Simulation summary

Compound, System, Functional, Remark, Result
β-Si3N4(0001) with 6.0 NH2 and 6.0 NH per nm², "reaction N-H* + Ni(acac)2 → N-Ni(acac)* + Hacac (first ligand exchange), 1.50 nm² cell", r2SCAN+rVV10, not checked against measurements, "adsorption energy before reaction (negative if bound) -1.29 eV; reaction energy from separated reactants to separated products 1.04 eV; best-site reaction energy including product desorption, from separated reactants to separated products (best of the sites found) -0.01 eV; reaction energy to the adsorbed product state, referenced to the separated reactants, before desorption 0.14 eV; energy required to desorb the gaseous product 0.89 eV"
hydroxylated wurtzite ZnO(0001) surface with a bridging OH density of 5.6 nm⁻², "reaction OH* + H2O2 → OOH* + H2O (surface group's replacement), surface cell area 1.08 nm²", ωB97M-V//r2SCAN+rVV10, not checked against measurements; the polar slab has an unscreened field, adsorption energy before reaction (negative if bound) -1.35 eV
H/Si(110), "reaction Si(SiH3)4(g) + H* → Si(SiH3)3* + SiH4(g) (exchange with a surface group; the two bonds swap partners) at a surface Si atom, 1.25 nm² surface cell", RPBE//r2SCAN+rVV10, not checked against measurements, reactant adsorption energy (negative if bound) 0.22 eV; reaction energy from separated reactants to separated products 0.52 eV
α-cristobalite SiO2(101) with 4.9 single silanols per nm², "reaction OH* + AcOH → OAc* + H2O (surface group's replacement), 1.63 nm² cell", RPBE//r2SCAN+rVV10, not checked against measurements, reactant adsorption energy (negative if bound) -0.30 eV; reaction energy from separated reactants to separated products 0.25 eV; ΔE_rxn from separated reactants to products still adsorbed on the surface 0.14 eV; ΔE_des (gaseous product) 0.11 eV